- distorted-rutile NbO2 (space group I4_1/a), O monovacancy (V_O), site 16f at 0.12 0.01 0.26: HSE06 (remark: further charges may be stable; The perfect crystal gains by a distortion that a defect or a carrier set off in another calculation, so it is probably unstable at 0 K, and these numbers are for the undistorted form) transition level above valence band (+2/+1) 0.48 eV, transition level below conduction band (+2/+1) 1.01 eV, transition level above valence band (+1/0) 0.81 eV, transition level below conduction band (+1/0) 0.68 eV, transition level above valence band (0/-1) 1.31 eV, transition level below conduction band (0/-1) 0.18 eV
- Nd2Zn5Sn (space group Cmcm), (001) surface, ending in half a plane of NdZnSn over Zn: r2SCAN work function 3.59 eV
- NASICON-type CdZr4(PO4)6(0001), top layer Zr, then 3 O, from the bulk band edges: HSE06 ionization potential 8.48 eV
- CoBr2 (space group P-3m1), (10-10) surface, ending in Br over Co, from the bulk band edges: HSE06 ionization potential 7.80 eV
- Zr2Ti2N3(100) (space group C2/m), top layer a half-occupied layer of N, then Zr: r2SCAN surface energy 2.77 J/m²
- LaSb5O12 (space group R-3m), (10-14) surface, ending in half a plane of Sb over SbO: r2SCAN filled surface states above valence top 0.42 eV, empty surface states below conduction bottom 1.06 eV, tensile surface stress averaged over directions 0.7 N/m
- 4H-SiC (space group P6_3mc), complex of Cl incorporated on the C sublattice and a C-on-Si antisite (Cl_C–C_Si): HSE06 (remark: C_Si–Cl_C(-1) can rearrange into a lower defect; C_Si–Cl_C can rearrange into a lower defect) binding energy (positive if they attract) (C_Si(0) + Cl_C(-1) → C_Si–Cl_C(-1)) 2.43 eV
- Zn2Mo3O8(10-10) (space group P6_3mc), top layer 2 O, then Zn2O2: r²SCAN+U filled surface states above valence top 1.28 eV, tensile surface stress averaged over directions -1.4 N/m
- UCoAs2 (space group P4/nmm): r2SCAN calculated band gap with spin-orbit coupling 0.00 eV
- Pb0.867Cr0.133Te (space group Fm-3m), randomly mixed alloy: r²SCAN+rVV10 mean nearest neighbour distances (Pb–Te) 3.24 Å, mean nearest neighbour distances (Cr–Te) 3.00 Å
- Ba2SrSeO6 (space group Fm-3m), self-trapped hole polaron: r2SCAN trapping energy 0.49 eV, level above valence band 1.74 eV, distortion energy 1.25 eV
- AgCuHgGeS4 (space group I-4), Tm on Hg's site, in the growth that favours it most: r²SCAN with HSE06 band edges formation energy with Fermi level at valence band top (charge +1) 0.28 eV, formation energy with Fermi level at valence band top (charge 0) 1.31 eV
- AsS2 (space group P2_1), Se incorporated on the S sublattice (Se_S), site 2a at 0.4 0.82 0.25: DD-RSH-CAM transition level above valence band (0/-2) 2.05 eV, transition level below conduction band (0/-2) 0.23 eV
- MgCd3Te4 (space group Amm2), Mg vacancy: r²SCAN+rVV10 with HSE06 band edges (remark: further charges may be stable) zero phonon line (electron capture at charge -1) 1.07 eV, relaxation energy (electron capture at charge -1) 0.44 eV, mean phonon energy (electron capture at charge -1) 15 meV, lower bound on the Huang Rhys factor (electron capture at charge -1) 30.0, classical barrier to nonradiative capture (electron capture at charge -1) 0.23 eV, emission peak if radiative (electron capture at charge -1) 0.63 eV
- double perovskite Sr2InNbO6(10-1) (space group P2_1/c), top layer O, then O and O: r2SCAN filled surface states above valence top 0.77 eV, empty surface states below conduction bottom 0.40 eV, tensile surface stress averaged over directions 1.2 N/m
- AgInSeS (space group Cc), F on Se's site, in the growth that favours it most: r²SCAN+rVV10 with HSE06 band edges formation energy with Fermi level at valence band top (charge +1) 0.48 eV, formation energy with Fermi level at valence band top (charge 0) 1.68 eV, formation energy with Fermi level at valence band top (charge -1) 2.91 eV